Calculated properties

Task: estimate the r2SCAN+rVV10 result for a shorted parallel-plate capacitor made of (0001)-oriented WZ Al0.67Sc0.33N and (111)-oriented, titanium-terminated TiN electrodes (8 cation planes thick, ordered alloy with zigzag chains of the rarer cation, rock-salt TiN strained to fit the film, single domain, with In in place of all the outermost cations at its top interface) (remark: not checked against measurements; the electrode is strained by up to 5.6%; an interface reacted).
Answer: average electron barrier of the two contacts, poled up minus poled down -0.98 eV, Eup − E_down per unit area -1.80 J/m^2 and top-electrode bias that makes the up and down polarization states degenerate, to first order 0.84 V

Q: What does r2SCAN+rVV10 give for the etch step (*C)3Si• + PF5(g) → (*C)3SiF + PF4(g) (the dangling bond taking F from PF5) on 4H-SiC(0001), with one H on each top Si atom (0.98 nm² cell) (remark: not checked against measurements; on the hexagonally stacked one of this polytype's two terraces)?
A: The energy change on adsorption of the intact reactant (negative if bound) is -0.22 eV, the net energy change from isolated reactants to isolated products is -1.06 eV, the energy change on forming the adsorbed products from the separated reactants is -1.31 eV and the E_des of the gaseous product is 0.25 eV.

Task: estimate the r2SCAN result for an O atom (bonded to 3 Ga; 3.06 Å from the defect) (the lower in shift of 2 such) at an O vacancy (charge 0; the missing O was bonded to 1 In and 2 Ga; nearest metals In at 1.8 Å, Ga at 1.8 Å, Ga at 3.0 Å, Ga at 3.1 Å and Ga at 3.5 Å) in amorphous In-Ga oxide (In:Ga = 1:5) (remark: not checked against measurements; a learned potential made the glass; with the core hole its sign may differ).
Answer: initial-state chemical shift of the O 1s binding energy from its mean in the defect-free film 0.15 eV and initial-state O 1s core-level binding energy shift relative to the same atom in the defect-free structure -0.04 eV

Task: estimate the HSE06+D3(BJ)//r2SCAN+rVV10 result for Sb_4 cluster on the clean InP(110) surface (lowest form found, unreacted with the surface) (remark: the same calculation in r2SCAN+rVV10 missed its lab check).
Answer: binding energy per atom relative to isolated adatoms (positive = bound) 0.87 eV, E_bind per atom, free-atom reference (positive = stable) 3.02 eV and energy required to break up into separate 2- and 2-atom clusters on the surface 1.95 eV